| Compound | Symmetry | Functional | Formation energy [eV/atom] |
|---|---|---|---|
| orthorhombic Cs3RbPd2H4 | Amm2 | PET-MAD-S 1.6+D3(BJ) (machine-learned potential) | -0.3 |